DFT results

iodine–barium neutral-atom pair in isolation, lowest electronic state found
functional: scalar-relativistic r2SCAN
splitting between the two lowest-energy electron configurations found (R = 0.35 Å): 0.52 eV
splitting between the two lowest-energy electron configurations found (R = 0.8 Å): 0.22 eV
splitting between the two lowest-energy electron configurations found (R = 0.9 Å): 0.59 eV
splitting between the two lowest-energy electron configurations found (R = 1 Å): 0.90 eV
splitting between the two lowest-energy electron configurations found (R = 1.1 Å): 0.09 eV
splitting between the two lowest-energy electron configurations found (R = 1.2 Å): 0.18 eV

Si-C bond-breaking step in wet etching of low-k SiCOH (modeled by the Si(OH)3-CH3 cluster) by aqueous OH⁻, 3 further explicit waters, etchant at 1 mol/L, associative path
functional: ωB97M-V/SMD//B3LYP-D4
remark: this method missed its lab check; the change with temperature is unreliable
overall free-energy barrier ΔG‡ (80 °C, largest climb from the reactants or any earlier minimum): 134.5 kJ mol⁻¹
common logarithm of the transition-state theory (TST) rate per bond per second in 1 molar etchant at 80 °C: -7.0

V_O with added F near the a-HfO2/a-InGaZnO4 interface, 0.8 Å into the amorphous InGaZnO4 from interface 1
functional: HSE06
remark: one site in one model; includes a wider rearrangement of the stack; not checked against measurements
binding energy with respect to atomic F (positive = exothermic binding), q = +1 → +1: 5.90 eV

180° domain wall on the (10-10) plane in wurtzite BN, the zigzag inversion boundary IDB*, at +2% biaxial strain across the polar axis
functional: r2SCAN+rVV10
remark: this method missed its lab check
expansion perpendicular to the domain wall: 4 pm

dissociation step *COOH → *CO + *OH on the (111) facet of NiSi terminated by both Ni and Si
functional: harmonic transition-state theory on RPBE//rev-vdW-DF2
log10 k_fwd (s⁻¹) at 200 °C: 8.5
log10 k_fwd (s⁻¹) at 300 °C: 9.4
log10 k_fwd (s⁻¹) at 400 °C: 10.0
log10 of the site-normalized backward rate constant in s⁻¹ at unit coverages, 300 °C: -0.4

adsorbate-free Mo(110), C atom (in C5H5Co; bonded to H, 2 C and Co; one of 5 alike) of the adsorbed product of the step Co(C5H5)(CO)* → Co(C5H5)* + CO* (earlier: CoCp(CO)2 dissociates at its bond to CO), coverage 0.89 per nm²
functional: r2SCAN on r2SCAN+rVV10 geometries
remark: the product may have lower forms
net Bader charge of the carbon atom in the ground state: -0.13 e
C Bader charge (core-hole state, incl. hole charge): -1.25 e
screening electrons gained by the adsorbate with the core hole (Bader count, which overstates charge transfer): 0.77
range of initial-state C 1s core-level shifts among like atoms (max − min): 0.13 eV

low-cristobalite SiO2 (101) facet terminated by single silanols at 4.9/nm², surface O atom (bonded to Si, and to W of the adsorbate; 0.4 Å below the adsorbate-free surface's top heavy atom) beside the adsorbed product of the step O-H* + WCl5 → O-WCl4* + HCl, coverage 0.61 per nm²
functional: HSE06 ΔSCF on r2SCAN+rVV10 geometries
remark: its lab check passed, but had no case like this; the product may have lower forms
BE(O 1s) relative to E_vac of the surface prior to adsorption (single-line experimental calibration): 538.73 eV
XPS chemical shift of O 1s from the substrate component: 0.78 eV

gas-phase reaction Bi(NMe2)3 → Bi(NMe2)2 + NMe2
functional: a collision-limit estimate on ωB97M(2)//PBE0-D3(BJ)
remark: not checked against measurements
log10 of the upper limit to the high-pressure-limit rate constant (s⁻¹) at 200 °C: -1.4
log10 of the upper limit to the high-pressure-limit rate constant (s⁻¹) at 300 °C: 2.4
log10 of the upper limit to the high-pressure-limit rate constant (s⁻¹) at 400 °C: 5.0

a-InGaZnO (In:Ga:Zn = 1:1:2) with one O atom replaced by F, at an O site originally bonded to Ga at 1.92 Å, Zn at 1.94 Å, Zn at 2.03 Å, In at 2.20 Å, Fermi level at the conduction band minimum, against ½F2 and ½O2
functional: HISS
remark: a learned potential made the glass; not checked against measurements; one site in one model; the ion has left its site, so it's more like an interstitial near a neutral vacancy; includes a lasting rearrangement of the glass
formation energy in charge state -1: 0.91 eV

reaction Hacac* → acac* + H* on Al/Co-terminated CoAl(110), Hacac: acetylacetone (enol), acac: acetylacetonate
functional: r2SCAN+rVV10//rev-vdW-DF2
remark: not checked against measurements; the slab's lower magnetic state isn't used
reaction energy with each species adsorbed separately: -1.15 eV

gas-phase dissociative ionization e⁻ + Si(nBu)F2 → SiF2 + nBu⁺ (rearranged) + 2 e⁻
functional: CCSD(T)//ωB97X-D3(BJ)
remark: not checked against measurements
thermodynamic threshold energy at 0 K: 8.76 eV

alpha-WB (I41/amd)
functional: r2SCAN + Boltzmann transport with electron-phonon scattering
remark: this method missed its lab check on Hall coefficients for a constant mean free path
ordinary RH at 295 K (H ∥ a, low-field limit, negative if electron-like): -1.39 ×10⁻¹⁰ m³/C
low-field ordinary Hall coefficient RH at 295 K for B ∥ c: -0.470 ×10⁻¹⁰ m³/C
directional mean of the ordinary Hall coefficient for ωcτ ≪ 1 at 295 K (RH < 0 for electrons): -1.09 ×10⁻¹⁰ m³/C
μ_Hall (295 K, e-ph scattering only, from direction-averaged quantities): 7.4 cm²/(V s)